crystal & symmetry & theory & remark & energy of mixing from Zn2Ga3Al3 and Zn2Ga3In3 in the Immm structure [meV/atom] \\
\hline
AlGa$_{3}$In$_{2}$Zn$_{2}$ & C2/m, no. 12 & DFT-PBEsol & doubtful: the cell and its end members may not have kept one structure & 31.80 \\